Computed values

| Crystal | System | Method | Remark | Result |
|---|---|---|---|---|
| (101) surface of α-cristobalite SiO2 with an areal chlorine density of 4.9 nm⁻² | reaction Cl* + BuSH → SBu* + HCl (BuSH = butanethiol), 1.63 nm² surface unit cell | optB88-vdW//r2SCAN+rVV10 | r2SCAN+rVV10 missed its lab check on barriers | reaction barrier from the adsorbed state 1.42 eV; apparent barrier (transition state vs. separated reactants) 0.86 eV |
| H-covered Ge(001)-2×1, strained by +1.5% in its plane | reaction H* + H* → H2(g) (recombinative desorption; both atoms leave one Ge atom) with both atoms from the first of two neighbouring top atoms that aren't dimerised (GeH-H and GeH-H), 2.64 nm² cell | ωB97M-V//r2SCAN+rVV10 | r2SCAN+rVV10 missed its lab check on barriers | barrier height 1.83 eV; reverse activation energy from the adsorbed products 0.69 eV |